Calculated properties

rhombohedral NbSiC2(11-20) surface in R3m, thickness t = 9.6 Å by PBEsol → surface energy per unit area 1.9 J/m²
rhombohedral HfZrCN(11-20) surface in R3m, thickness t = 9.8 Å by r2SCAN (remark: doubtful: it includes the strain energy of another functional's geometry) → surface energy per unit area 3.3 J/m²
monoclinic TiIrSi2(010) surface in P2_1/m, thickness t = 6.0 Å by r2SCAN (remark: doubtful: it includes the strain energy of another functional's geometry) → surface energy per unit area 1.5 J/m²
monoclinic magnesium titanium trioxide(100) surface in C2/m, thickness t = 12.7 Å by PBE → surface energy per unit area 0.2 J/m²
trigonal Cd4As2S(11-20) surface in P3m1, thickness t = 4.4 Å by PBE (remark: doubtful: it includes the strain energy of another functional's geometry) → surface energy per unit area 0.2 J/m²
rhombohedral In2PAs(11-20) surface in R3m, thickness t = 4.3 Å by PBE → surface energy per unit area 0.4 J/m²
fluorite-type cobalt disilicide(111) surface, thickness t = 9.2 Å by LDA (remark: doubtful: it includes the strain energy of another functional's geometry) → surface energy per unit area 1.9 J/m²
Ga2AlPSb2 in P3m1, (11-20) surface, 4.2 Å film by RPBE (remark: doubtful: it includes the strain energy of another functional's geometry) → surface energy per unit area 0.3 J/m²
rhombohedral Al2B3As5(11-20) surface in R3m, thickness t = 3.6 Å by PET-OMAD-S (machine-learned potential) → surface energy per unit area 0.6 J/m²
orthorhombic TaWN2(100) surface in Pmn2_1, thickness t = 9.2 Å by PBE (remark: doubtful: it includes the strain energy of another functional's geometry) → surface energy per unit area 1.3 J/m²
orthorhombic TaNbAsP(010) surface in Imm2, thickness t = 5.1 Å by PBEsol → surface energy per unit area 2.9 J/m²
CdHg4Se5 in I-4m2, (100) surface, 6.6 Å film by AM05 (remark: doubtful: it includes the strain energy of another functional's geometry) → surface energy per unit area 0.2 J/m²